When Pt substituting for Co (Pt$_{\mathrm{Co}}$) in FeCoNi (I4mm) (1 out of 9) is calculated with DFT-PBE (remark: doubtful: it includes the strain energy of another functional's geometry), the substitution energy is -0.36 eV.